Sc2TiGa (P4/mmm) was studied in DFT-PBEsol, where its density of states within about 0.2 eV of the Fermi level equals 0.962 states/eV per atom, its mean Fermi velocity equals 2.832 10⁵ m/s, its shear modulus (Hill average) equals 48.85 GPa, its Young's modulus (Hill average) equals 122.9 GPa, its elastic constant C11 equals 144.8 GPa and its elastic constant C12 equals 31.56 GPa. Within rVV10, Hf₂Sn₂PtS₁₀ (P3̄m1) is found to have a formation energy of -0.97 eV/atom. Within DFT-PBEsol, Si₂CSn (Fmm2) (ε_biax = +3.6% in the (001) plane) is found to have an energy relative to the unstrained cell of 27.16 meV/atom and a mean in-plane stress, positive in tension of 6.321 GPa. Mg2HfO4 (C2/m) was studied in DFT-r2SCAN, where its formation energy equals -3.24 eV/atom. In4Ga2As3Sb3 (P3m1) (-0.5% uniaxial strain along [1-100]) was studied in DFT-PBEsol (remark: without LO-TO splitting), where its highest zone-center phonon equals 241 cm-1. InGa2AlAs4 (P-42m) was studied in DFT-HSE06, where its lowest optical phonon at the zone centre (negative if imaginary) equals 66.92 cm⁻¹. Within DFT-HSE06, LaYBi₂ (R3̄m) is found to have a volume of 33.9 Å³/atom. Within DFT-HSE06, InAl₃P₃Bi (P3m1) (under 1.5 GPa) (remark: without LO-TO splitting) is found to have a highest zone-center phonon of 461 cm-1. ordered Ga₀.₂Al₀.₈As₀.₆Sb₀.₄ (R3m) was studied in PET-OMat-S (machine-learned potential) (remark: without LO-TO splitting), where its highest zone-center phonon equals 357 cm-1. Within DFT-HSE06, β-BaHfP₂O₈ (ε_biax = +1.5% in the (0001) plane) is found to have a calculated band gap of 5.99 eV. Mg₂Cu₃As (R3̄m) was studied in DFT (LDA), where its density of states within about 0.2 eV of the Fermi level equals 0.268 states/eV per atom. Hf₃Se₄Te₂ (P3̄m1) was studied in rev-vdW-DF2, where its lowest optical phonon at the zone centre (negative if imaginary) equals 21.79 cm⁻¹.